Simulation summary

formula & symmetry & system & functional & remark & result \\
\hline
Si5Ge3Sn2 & Imm2 & neutral Li interstitial, 30-atom host supercell & r2SCAN & - & largest atomic shift in the host crystal 0.058 angstrom \\
TaPt2S2Se4 & P3m1 & neutral Se vacancy (site 1 of 4), 36-atom cell, from the pure elements & HSE06+D3(BJ) & doubtful: it includes the strain energy of another functional's geometry & energy of formation 2.39 eV \\